First-principles data

With B2GP-PLYP-D3(BJ)//ωB97X-D3(BJ), we obtain for the gas-phase dissociative ionization e⁻ + Ru(PF3)4 → Ru(PF3)3 + PF3⁺ + 2 e⁻ (remark: not checked against measurements; a ground state's spin is unsure) a thermochemical threshold energy at 0 K of 13.27 eV.
Calculations on the gas-phase ion-pair formation e⁻ + Mo(NtBu)2(NH2)2 → Mo(NtBu)(NH2)2⁻ + NtBu⁺ (rearranged) + e⁻ with PBE0-D3(BJ)//ωB97X-D3(BJ) (remark: not checked against measurements) yield a thermochemical threshold energy at 0 K of 10.08 eV.
With r2SCAN-D4//ωB97X-D3(BJ), we obtain for the gas-phase dissociative electron attachment e⁻ + SnCl2(NEtMe) → SnCl(NEtMe) + Cl⁻ (remark: not checked against measurements) a thermochemical threshold energy at 0 K of -1.11 eV.
With PBE0-D3(BJ)//ωB97X-D3(BJ), we obtain for the gas-phase dissociative electron attachment e⁻ + Ga(NEt2) → Ga⁻ + NEt2 (remark: not checked against measurements; an atom's spin-orbit lowering may be too small) a thermochemical threshold energy at 0 K of 2.65 eV.
With r2SCAN-D4//ωB97X-D3(BJ), we obtain for the gas-phase dissociative electron attachment e⁻ + Rh(MeCp)(CO) → Rh(CO) + MeCp⁻ (remark: not checked against measurements; a ground state's spin is unsure) a thermochemical threshold energy at 0 K of 1.53 eV.
Calculations on the gas-phase dissociative ionization e⁻ + Sn(NHMe)(NEtMe) → Sn(NHMe) + NEtMe⁺ (rearranged) + 2 e⁻ with PBE0-D3(BJ)//ωB97X-D3(BJ) (remark: not checked against measurements) yield a thermochemical threshold energy at 0 K of 7.78 eV.
With r2SCAN-D4//ωB97X-D3(BJ), we obtain for the gas-phase dissociative ionization e⁻ + Zn(OAc) → Zn + OAc⁺ (rearranged) + 2 e⁻ (remark: not checked against measurements) a thermochemical threshold energy at 0 K of 9.99 eV.
With PBE0-D3(BJ)//ωB97X-D3(BJ), we obtain for the gas-phase dissociative ionization e⁻ + RhO → Rh + O⁺ + 2 e⁻ (remark: not checked against measurements; a ground state's spin is unsure; an atom's spin-orbit lowering may be too small) a thermochemical threshold energy at 0 K of 17.79 eV.
Calculations on the gas-phase EI fragmentation pathway NbI5 + e⁻ → NbI4 + I⁺ + 2e⁻ with r2SCAN-D4//ωB97X-D3(BJ) (remark: not checked against measurements; includes a large, rough spin-orbit shift) yield a thermochemical threshold energy at 0 K of 11.84 eV.
With PBE0-D3(BJ)//ωB97X-D3(BJ), we obtain for the gas-phase dissociative electron attachment e⁻ + AlCl2(OSiMe3) → AlCl2 + OSiMe3⁻ (remark: not checked against measurements) a thermochemical threshold energy at 0 K of 2.71 eV.
Calculations on the gas-phase dissociative electron attachment e⁻ + InMe2(OPh) → InMe2⁻ + OPh with B2GP-PLYP-D3(BJ)//ωB97X-D3(BJ) (remark: not checked against measurements; spin-contaminated) yield a thermochemical threshold energy at 0 K of 1.87 eV.
Calculations on the gas-phase dissociative electron attachment e⁻ + CuMe → Cu⁻ + CH3 with r2SCAN-D4//ωB97X-D3(BJ) (remark: not checked against measurements) yield a thermochemical threshold energy at 0 K of 1.18 eV.
With CCSD(T)//ωB97X-D3(BJ), we obtain for electron-impact ion-pair formation from gas-phase In(SH)3 yielding In(SH)2⁺ and SH⁻ (remark: not checked against measurements) a thermochemical threshold energy at 0 K of 8.00 eV.
Calculations on the formation of the SiF2Cl⁺/F⁻ ion pair in electron collisions with free SiF3Cl molecules with CCSD(T)//ωB97X-D3(BJ) (remark: not checked against measurements) yield a thermochemical threshold energy at 0 K of 12.15 eV.
Calculations on dissociative electron attachment to gas-phase SnF2Br yielding Br⁻ and SnF2 with B2GP-PLYP-D3(BJ)//ωB97X-D3(BJ) (remark: not checked against measurements) yield a thermochemical threshold energy at 0 K of -2.22 eV.
Calculations on the gas-phase dissociative electron attachment e⁻ + SiH(OEt)3 → SiH(OEt)2⁻ + OEt with B2GP-PLYP-D3(BJ)//ωB97X-D3(BJ) (remark: not checked against measurements; a structure keeps a stray imaginary mode) yield a thermochemical threshold energy at 0 K of 4.01 eV.